DFT results

Crystal	Symmetry	Functional	Result
Mg2PdZn2	C2/c, no. 15	r²SCAN	interband ε2 (0.5 eV) 107; interband ε2 (0.75 eV) 54; interband ε2 (1 eV) 36; interband ε2 (1.25 eV) 25; interband ε2 (1.5 eV) 20; interband ε2 (2 eV) 11
Sc5WRu6	Cmmm, no. 65	r²SCAN	interband ε2 (0.5 eV) 39; interband ε2 (0.75 eV) 22; interband ε2 (1 eV) 8.7; interband ε2 (1.25 eV) 8.4; interband ε2 (1.5 eV) 17; interband ε2 (2 eV) 23
Ba3Ag2Ge2	C2/m, no. 12	r²SCAN	interband ε2 (3 eV) 8.6; interband ε2 (5 eV) 5.3
Y3PdGa5	P-62m, no. 189	r²SCAN	interband ε2 (3 eV) 19; interband ε2 (5 eV) 8.6
B11 TiCu	-	r²SCAN	interband ε2 (3 eV) 13; interband ε2 (5 eV) 10
Y4PdPS2	P2/m, no. 10	r²SCAN	interband ε2 (3 eV) 7.0; interband ε2 (5 eV) 7.1
AgZn3Al2	Pmc21, no. 26	r²SCAN	interband ε2 (0.5 eV) 161; interband ε2 (0.75 eV) 97; interband ε2 (1 eV) 64; interband ε2 (1.25 eV) 48; interband ε2 (1.5 eV) 51; interband ε2 (2 eV) 35
NbZn2Ga	P4/mmm	r²SCAN	interband ε2 (0.5 eV) 15; interband ε2 (0.75 eV) 13; interband ε2 (1 eV) 8.4; interband ε2 (1.25 eV) 8.5; interband ε2 (1.5 eV) 11; interband ε2 (2 eV) 15
La2CuGe3	P-6m2	r²SCAN	interband ε2 (3 eV) 12; interband ε2 (5 eV) 9.7
Ir2Ge5	C2/c	r²SCAN	interband ε2 (0.5 eV) 68; interband ε2 (0.75 eV) 35; interband ε2 (1 eV) 22; interband ε2 (1.25 eV) 16; interband ε2 (1.5 eV) 16; interband ε2 (2 eV) 15
Y6AuSe3S2	C2/m, no. 12	r²SCAN	interband ε2 (3 eV) 3.9; interband ε2 (5 eV) 4.7
FePdP6	C2/m, no. 12	r²SCAN	interband ε2 (0.5 eV) 2.7; interband ε2 (0.75 eV) 1.7; interband ε2 (1 eV) 1.9; interband ε2 (1.25 eV) 5.0; interband ε2 (1.5 eV) 9.2; interband ε2 (2 eV) 15
ZrTi3As4	P3m1	r²SCAN	interband ε2 (3 eV) 13; interband ε2 (5 eV) 8.9
Sc4SbSe2	Cmcm	r²SCAN	interband ε2 (0.5 eV) 61; interband ε2 (0.75 eV) 37; interband ε2 (1 eV) 23; interband ε2 (1.25 eV) 16; interband ε2 (1.5 eV) 15; interband ε2 (2 eV) 11
SrAu2Zn4	P42/mnm	r²SCAN	interband ε2 (3 eV) 11; interband ε2 (5 eV) 3.4
Zr3PdAl3Si2	P-62m	r²SCAN	interband ε2 (3 eV) 19; interband ε2 (5 eV) 11
Mg2GaSi	Amm2, no. 38	r²SCAN	interband ε2 (0.5 eV) 2.1; interband ε2 (0.75 eV) 5.3; interband ε2 (1 eV) 8.3; interband ε2 (1.25 eV) 8.6; interband ε2 (1.5 eV) 8.0; interband ε2 (2 eV) 13
YNiSb	P63mc, no. 186	r²SCAN	interband ε2 (0.5 eV) 13; interband ε2 (0.75 eV) 12; interband ε2 (1 eV) 9.6; interband ε2 (1.25 eV) 9.8; interband ε2 (1.5 eV) 9.8; interband ε2 (2 eV) 32
Zr3N	Cmme, no. 67	r²SCAN	interband ε2 (3 eV) 11; interband ε2 (5 eV) 8.1
Rh2GeAs	Pmc21, no. 26	r²SCAN	interband ε2 (0.5 eV) 3.6; interband ε2 (0.75 eV) 7.9; interband ε2 (1 eV) 13; interband ε2 (1.25 eV) 20; interband ε2 (1.5 eV) 22; interband ε2 (2 eV) 22
Zr2N	R-3m, no. 166	r²SCAN	interband ε2 (3 eV) 13; interband ε2 (5 eV) 5.2
Pd7Bi2Te2	C2/m	r²SCAN	interband ε2 (0.5 eV) 65; interband ε2 (0.75 eV) 51; interband ε2 (1 eV) 36; interband ε2 (1.25 eV) 28; interband ε2 (1.5 eV) 23; interband ε2 (2 eV) 18
La2YP3	P-3m1, no. 164	r²SCAN+rVV10	interband ε2 (0.5 eV) 6.2; interband ε2 (0.75 eV) 11; interband ε2 (1 eV) 9.8; interband ε2 (1.25 eV) 9.0; interband ε2 (1.5 eV) 8.6; interband ε2 (2 eV) 9.0
UFeGeN	P4/nmm, no. 129	r²SCAN	interband ε2 (0.5 eV) 34; interband ε2 (0.75 eV) 36; interband ε2 (1 eV) 29; interband ε2 (1.25 eV) 25; interband ε2 (1.5 eV) 18; interband ε2 (2 eV) 15